Formula & System & Method & Remark & Result \\
\hline
ligand-exchange equilibrium [Zr(OH)4(H2O)2] + H3PO4 ⇌ [Zr(HPO4)(OH)2(H2O)3] + H2O in water & ligand, in any protonation state: phosphate & ωB97M-V/C-PCM//B3LYP-D4 with no outer waters & not checked against measurements, and ωB97M-V/SMD's mean absolute error on binding constants is 8.1 log units & log_10 K (25 °C) 8.4 \\
P substituting for Si at the (114)[1-10] symmetric tilt grain boundary in C11b MoSi2 & one solute atom per 0.81 nm² & PBEsol & not checked against measurements & solute segregation energy to the energetically preferred site from a substitutional site in bulk MoSi2 (negative if bound) -0.38 eV \\
Hf-alloyed SrTiO3 perovskite with 4 Hf on the Ti sublattice per 8 formula units & 1 SQS, stress = 0, SG Cc, pseudocubic a ≤ b ≤ c & LDA & the same calculation in PBEsol on the r2SCAN+rVV10 structure missed its lab check; its symmetry isn't settled & high-frequency dielectric constant along a 5.19; ion-clamped dielectric constant along b 5.16; ε∞ along c 5.16 \\
gaseous Ti(NH2)(NMe2) & name: amido(dimethylamido)titanium & ωB97M-V//ωB97X-D3(BJ) & not checked against measurements & anion vertical detachment energy 0.40 eV \\
an interstitial N2 molecule in amorphous Ga-Zn oxide (Ga:Zn = 1:1) & at a site beside a void where it rests at charge 0 as an N2 molecule, with N bonded to no metal, and N bonded to Zn at 2.29 Å, Fermi level at the conduction band minimum, against N2 gas & HSE06 (relaxed in HSE06) & a learned potential made the glass; not checked against measurements; without dispersion; one site in one model & formation energy at charge 0 1.75 eV \\
gas-phase reaction Ru(EtCp)Et(CO)2 + SiH4 → Ru(EtCp)H(CO)2 + SiH3Et & - & CCSD(T)//PBE0-D3(BJ) & not checked against measurements & reaction enthalpy at 298 K -56.3 kJ/mol \\
H interstitial in amorphous InGaZnO4 (cooling rate 3 K/ps) & averaged over sites, EF = CBM, ½H2 reference & HSE06 & a learned potential made the glass; not checked against measurements; some of its traps are shallow in r2SCAN, and may ionise in a larger cell & formation energy at charge -1 0.86 eV \\
the reaction CHC* → C2* + H* on Al/Sc-terminated Al3Sc(111) & - & rev-vdW-DF2 & this method missed its lab check; the surface itself rearranges & Ea from the adsorbed reactant 0.88 eV \\
clean Si(001) 2×1 & reaction SiHCl3(g) → SiCl3* + H* (dissociative adsorption) at the two atoms of one dimer (bare Si and bare Si), slab model with a 2.36 nm² lateral cell & RPBE//r²SCAN+rVV10 & not checked against measurements & pre-reaction adsorption energy, negative when bound 0.15 eV; reaction energy from separated reactants to product -1.53 eV \\
isolated Se⁰–Ba⁰ atom pair & lowest electronic state found, head-on collision, vs. center-of-mass energy & scalar-relativistic MP2 & not checked against measurements & internuclear separation at closest approach for E = 1 eV 2.040 Å; internuclear separation at closest approach for E = 3 eV 1.959 Å; internuclear separation at closest approach for E = 10 eV 1.779 Å; internuclear separation at closest approach for E = 30 eV 1.530 Å; internuclear separation at closest approach for E = 100 eV 1.221 Å; internuclear separation at closest approach for E = 300 eV 0.938 Å \\
gas-phase ligand substitution of TiBr4 with SiH3N(CH3)2, giving Ti(N(CH3)2)Br3 and releasing SiH3Br & - & PW6B95-D3(BJ)//ωB97X-D3(BJ) & not checked against measurements & enthalpy of reaction at 298 K -8.6 kJ/mol \\
CH2CHCH2O* + O* → CH2CHCHO* + OH* on Ru(0001) & - & rev-vdW-DF2 & this method missed its lab check & transition-state energy relative to the separately adsorbed reactants 1.63 eV \\